Simulation summary

single Rh atom adsorbed on Zn(0001)
functional: r2SCAN+rVV10
shortest distance to an Zn atom at the transition state of the lowest-barrier hop: 2.36 Å
height above the topmost atom of the clean surface at the saddle point of the lowest-barrier hop: 1.58 Å
Bader charge in the transition state (TS) of the easiest hop: -0.50 e
magnitude of the adatom's Hirshfeld magnetic moment (spin only) at the easiest hop's transition state: 0.00 μ_B

ZrO$_2$($\bar{1}$11) (monoclinic, hydroxylated, bridging OH at 4.5 nm⁻²), surface Zr atom (bonded to 6 O, and to N of the adsorbate; 1.5 Å below the adsorbate-free surface's top heavy atom) beside intact adsorbed HNMe2, coverage 0.75 per nm²
functional: r2SCAN on r2SCAN+rVV10 geometries
ground-state partial charge on Zr from Bader analysis: 2.64 e
QTAIM charge of Zr in the presence of the core hole, including the hole's charge: 2.69 e

hydroxyl-terminated beta-Ga$_2$O$_3$ (010) surface carrying 5.8 OH/nm² at terminal sites and 5.8 OH/nm² at bridging sites, C atom (in C4H10AlO; bonded to 3 H and C; one of 2 alike) of the adsorbed product of the step O-H* + AlMe2(OiPr) → O-AlMe(OiPr)* + CH4, coverage 0.73 per nm²
functional: HSE06 ΔSCF on r2SCAN+rVV10 geometries
remark: its lab check passed, but had no case like this; the product may have lower forms
C 1s binding energy (referenced to the vacuum level of the adsorbate-free surface, calibrated to one measured line): 289.75 eV

thermal atomic layer deposition of Ru on Ru(0001) from Ru(Me-amd)2(CO)$_2$ and O$_2$, with the metal precursor dosed first, doses: 10 Pa for 2 s then 100 Pa for 10 s, with 5 s purges, Me-amd: N,N'-dimethylacetamidinate
functional: a mean-field microkinetic model on optB88-vdW//rev-vdW-DF2 (worse than guessing on published processes)
remark: this model missed its lab check; the precursor already loosens a ligand as it lands; the model has no sink for the precursor's carbon, so any that stays limits growth; self-limited growth, with solid RuO2 favoured
net GPC (Ru, 200 °C): 1.1 atoms/nm²

MoN [Pnma], Fe migration by the vacancy mechanism, on Mo's site, paired with a vacancy of Mo, axes b < c < a
functional: r²SCAN
Q$_B$(Fe, TS) from Bader charge analysis: 1.03 e
local magnetic moment on Fe in the transition state: 2.79 μ_B
relaxation volume ΔV$_{rel}$ at the transition state: -3.4 Å3
d$_{min}$(Fe-N) at the TS: 2.03 Å
d$_{min}$(Fe-Mo) at the TS: 2.46 Å

HCl/Cu$_2$O(111) (14.5 molecules nm⁻² adsorbed on the clean surface), 1.24 nm² cell
functional: HSE06//r2SCAN+rVV10
remark: a rebuilt layer, which a real surface needn't reach
vacuum potential energy step change from the unmodified surface, relative to the deep-slab potential: 0.74 eV

amorphous In-Ga-Zn-O (In:Ga:Zn = 5:1:6), O atom (bonded to 1 In and 3 Zn; 3.77 Å from the defect) at an O vacancy with one H 2.6 Å away (charge -1; as H on metal; the missing O was bonded to 2 In and 2 Zn; the metals nearest to the vacant site are In at 1.6 Å, In at 1.9 Å, Zn at 2.6 Å, Zn at 2.7 Å and Zn at 2.9 Å)
functional: HSE06 on r2SCAN geometries
remark: such values missed their lab check; a learned potential made the glass; it may ionize in a larger cell; metals trap two of the electrons, and in HSE06 such forms are almost never as stable as charge +1
¹⁷O quadrupolar coupling constant C_Q: -3.59 MHz

rutile SnO2 [P42/mnm], Al on Sn's site next to Al on Sn's site, charge -1, spin 1/2, about Cs symmetry, nucleus: Al with 6 O at 1.89 to 2.11 Å, part of the defect, 2.11 Å from the atom with the most spin
functional: DD-PBE0 on HSE06 geometries
²⁷Al nuclear quadrupole coupling constant (NQCC): -3.49 MHz
net unpaired spin inside the atomic Voronoi polyhedron: -0.007 electrons

ZnInGaO4 [R3m], Ca on In's site, ordered model, charge -1
functional: r2SCAN + T-matrix
remark: not checked against measurements; the defect's scattering is probably a little low; a charged defect's resonance can depend on the cell's size; the real, disordered material conducts heat much less well
lowest phonon scattering resonance frequency (sharp or broad) from phase-shift analysis: 3.0 THz

decomposition of AlH(N(CH$_3$)$_3$)* into Al(N(CH$_3$)$_3$)* and H* on the Al termination of Ni$_2$Al$_3$(10$\bar{1}$1)
functional: optB88-vdW//rev-vdW-DF2
remark: the same calculation in rev-vdW-DF2 missed its lab check
energy barrier for the surface reaction from the adsorbed initial state: 0.26 eV

monoclinic HfO$_2$($\bar{1}$11) surface, hydroxylated to 2.3 terminal OH nm⁻² and 2.3 bridging OH nm⁻², with 2.3 H$_2$O nm⁻², reaction O-H* + Ti(OiPr)4 → O-Ti(OiPr)3* + iPrOH (first ligand exchange), 1.31 nm² cell
functional: transition-state theory on ωB97M-V//r2SCAN+rVV10
remark: r2SCAN+rVV10 missed its lab check on barriers; a higher saddle may lie on the way
log10 k$_{ads}$→TS (k in s⁻¹) at 100 °C: 3.8
log10 k$_{ads}$→TS (k in s⁻¹) at 200 °C: 5.7
log10 k$_{ads}$→TS (k in s⁻¹) at 300 °C: 7.0
log10 k$_{ads}$→TS (k in s⁻¹) at 400 °C: 7.9

diamond(100)-(2×1), with one H on each dimer atom, etch step (*C)2(*CH)CH + NF2(g) → (*C)2(*CH)C• + NHF2(g) (NF2• taking H), 1.01 nm² cell
functional: HSE06-D3(BJ)//r2SCAN+rVV10
remark: its k-points omit Γ, so the gap may be too wide
calculated band gap of the thin slab before the reaction step, including surface states: 4.62 eV
slab HOMO energy vs. vacuum before the reaction step: -5.11 eV
slab conduction band minimum (CBM) including surface states, relative to vacuum, before reaction: -0.49 eV
calculated thin-slab energy gap at the reaction saddle point, taking surface states into account: 2.52 eV
calculated thin-slab band gap including surface states after the reaction step and removal of any gaseous product: 3.32 eV
position of the slab's highest occupied electronic level after the step and loss of any gaseous product (vacuum level set to zero): -4.78 eV

α-cristobalite SiO2(101) with 4.9 single silanols per nm², band of the O-H stretch of weakly hydrogen-bonded OH bonded to Si (the higher in wavenumber of 2 such; one mode per cell) at the reacting site before the step O-HfI3* + NH3 → O-HfI2(NH2)* + HI (earlier: HfI4 binds at O-H and loses I as HI), 1.6 nm² cell
functional: rev-vdW-DF2
mean bond distance of the stretching bonds: 0.974 Å

CH4 adsorbed on Al/Co-terminated CoAl(110) precovered with 6.6 Al(CH3) per nm², 0.91 nm² cell
functional: rev-vdW-DF2
remark: this method missed its lab check on clean surfaces
adsorption energy ΔE$_{ads}$ (exothermic negative): -0.10 eV
shift in adsorption energy vs. the clean surface (positive if weaker): 0.02 eV

C on O's site near the interface of amorphous Al2O3 on β-Ga2O3(-201), 0.8 Å into the β-Ga2O3 from interface 1
functional: HISS
remark: one site in one model; shallow levels aren't counted; the defect moves or rebonds away from this site; includes a wider rearrangement of the stack
preferred charge state for Fermi level at VBM (β-Ga$_2$O$_3$): 6 e
stable charge state q for E$_F$ at conduction-band minimum of β-Ga$_2$O$_3$: -1 e

β-Si$_3$N$_4$(0001) surface with 6.0 F and 6.0 NH per nm², surface F atom (bonded to Si, and to Al of the adsorbate; level with the adsorbate-free surface's top heavy atom) beside intact adsorbed AlCl3, coverage 0.67 per nm²
functional: r2SCAN on r2SCAN+rVV10 geometries
ground-state partial charge on F from Bader analysis: -0.91 e
QTAIM charge of F in the presence of the core hole, including the hole's charge: -0.11 e